DFT results

Within r2SCAN, SrAu2O4 (I4_1/a) (at 300 kelvin) is found to have a frequency below which heat is carried (50%) of 55 cm-1 and a frequency below which heat is carried (90%) of 114 cm-1.
Sr3Al2O6 (I4/mmm) (at 300 K) was studied in r2SCAN, where its frequency below which heat is carried (50%) equals 92 cm-1 and its frequency below which heat is carried (90%) equals 405 cm-1.
Within r2SCAN, LiNdTi2O6 (Pmc2_1) (at 600 kelvin) is found to have a frequency below which heat is carried (50%) of 64 cm-1 and a frequency below which heat is carried (90%) of 272 cm-1.
Within r2SCAN+rVV10, Ba2Ge2Se5 (Pnma) (at 300 kelvin) is found to have a frequency below which heat is carried (50%) of 26 cm-1 and a frequency below which heat is carried (90%) of 64 cm-1.
Cu(NO3)2 (P-1) (at 300 kelvin) was studied in r2SCAN+rVV10, where its frequency below which heat is carried (50%) equals 63 cm-1 and its frequency below which heat is carried (90%) equals 158 cm-1.
TbAsO4 (I41/amd) (at 600 K) was studied in r2SCAN, where its frequency below which heat is carried (50%) equals 65 cm-1 and its frequency below which heat is carried (90%) equals 171 cm-1.
Within r2SCAN+rVV10, Ba2Mn2Sb2O (P63/mmc) (at 600 K) is found to have a frequency below which heat is carried (50%) of 52 cm-1 and a frequency below which heat is carried (90%) of 90 cm-1.
BiAlTeO6 (P312) (at 300 kelvin) was studied in r2SCAN, where its frequency below which heat is carried (50%) equals 70 cm-1 and its frequency below which heat is carried (90%) equals 311 cm-1.
Within r2SCAN, Sr3MgPdO6 (R-3c) (at 300 K) is found to have a frequency below which heat is carried (50%) of 72 cm-1 and a frequency below which heat is carried (90%) of 194 cm-1.
BaCaMgSbP (Cmc2_1) (at 300 kelvin) was studied in r2SCAN+rVV10, where its frequency below which heat is carried (50%) equals 40 cm-1 and its frequency below which heat is carried (90%) equals 136 cm-1.
Sr5Sn2As6 (Pbam) (at 600 K) was studied in r2SCAN+rVV10, where its frequency below which heat is carried (50%) equals 39 cm-1 and its frequency below which heat is carried (90%) equals 99 cm-1.
Within r2SCAN, YMgScS4 (Imma) (at 300 kelvin) is found to have a frequency below which heat is carried (50%) of 48 cm-1 and a frequency below which heat is carried (90%) of 142 cm-1.
monoclinic GeAs (at 600 kelvin) was studied in r2SCAN+rVV10, where its frequency below which heat is carried (50%) equals 50 cm-1 and its frequency below which heat is carried (90%) equals 107 cm-1.
Sr6CaZr(BO3)6 (R-3) (at 300 K) was studied in r2SCAN, where its frequency below which heat is carried (50%) equals 48 cm-1 and its frequency below which heat is carried (90%) equals 231 cm-1.
Within r2SCAN+rVV10, α-SnO (at 300 kelvin) (remark: Its ground state's k-mesh showed a gap that its calculated bands lack, so these runs had an insulator's smearing and k-points, and their numbers may be far off) is found to have a frequency below which heat is carried (50%) of 57 cm-1 and a frequency below which heat is carried (90%) of 281 cm-1.
Within r2SCAN+U, MnH2P2O7 (C2/c) (at 600 kelvin) is found to have a frequency below which heat is carried (50%) of 62 cm-1 and a frequency below which heat is carried (90%) of 240 cm-1.
SrAg2P4O12 (P4/nbm) (at 600 kelvin) was studied in r2SCAN, where its frequency below which heat is carried (50%) equals 88 cm-1 and its frequency below which heat is carried (90%) equals 640 cm-1.
Within r2SCAN, In2CrTeO8 (Cmmm) (at 600 kelvin) is found to have a frequency below which heat is carried (50%) of 87 cm-1 and a frequency below which heat is carried (90%) of 233 cm-1.
Within r2SCAN, Ca5Ir3O12 (P-62m) (at 600 kelvin) is found to have a frequency below which heat is carried (50%) of 89 cm-1 and a frequency below which heat is carried (90%) of 226 cm-1.
Gd3ScO6 (Cmc21) (at 300 K) was studied in r2SCAN, where its frequency below which heat is carried (50%) equals 46 cm-1 and its frequency below which heat is carried (90%) equals 147 cm-1.
sarcopside-type Ni3(PO4)2 (at 300 kelvin) was studied in r2SCAN+U, where its frequency below which heat is carried (50%) equals 73 cm-1 and its frequency below which heat is carried (90%) equals 150 cm-1.
Within r2SCAN, Sr2CuO2Cl2 (I4/mmm) (at 600 kelvin) is found to have a frequency below which heat is carried (50%) of 81 cm-1 and a frequency below which heat is carried (90%) of 266 cm-1.
BaSr3Sb2O (I4mm) (at 300 kelvin) was studied in r2SCAN+rVV10, where its frequency below which heat is carried (50%) equals 45 cm-1 and its frequency below which heat is carried (90%) equals 130 cm-1.
Within r2SCAN+U, FeAl2TeO8 (Cmmm) (at 600 K) is found to have a frequency below which heat is carried (50%) of 130 cm-1 and a frequency below which heat is carried (90%) of 387 cm-1.
MnScAlS4 (Imma) (at 600 kelvin) was studied in r2SCAN, where its frequency below which heat is carried (50%) equals 49 cm-1 and its frequency below which heat is carried (90%) equals 162 cm-1.
Zr2N2S (P-3m1) (at 300 K) was studied in r2SCAN, where its frequency below which heat is carried (50%) equals 114 cm-1 and its frequency below which heat is carried (90%) equals 228 cm-1.
Within r2SCAN, Na2GeO3 (Cmc21) (at 300 K) is found to have a frequency below which heat is carried (50%) of 59 cm-1 and a frequency below which heat is carried (90%) of 184 cm-1.
Ca4SnTe5 (I4/mmm) (at 300 kelvin) was studied in r2SCAN+rVV10, where its frequency below which heat is carried (50%) equals 56 cm-1 and its frequency below which heat is carried (90%) equals 95 cm-1.
Within r2SCAN, LiHoP4O12 (C2/c) (at 300 kelvin) is found to have a frequency below which heat is carried (50%) of 53 cm-1 and a frequency below which heat is carried (90%) of 192 cm-1.
AgIn5Se8 (P-42m) (at 300 K) was studied in r2SCAN+rVV10, where its frequency below which heat is carried (50%) equals 29 cm-1 and its frequency below which heat is carried (90%) equals 65 cm-1.
Cu2MgSn3S8 (R-3m) (at 300 kelvin) was studied in r2SCAN, where its frequency below which heat is carried (50%) equals 31 cm-1 and its frequency below which heat is carried (90%) equals 160 cm-1.
CuCo4AlSe8 (F-43m) (at 600 K) was studied in r2SCAN, where its frequency below which heat is carried (50%) equals 49 cm-1 and its frequency below which heat is carried (90%) equals 94 cm-1.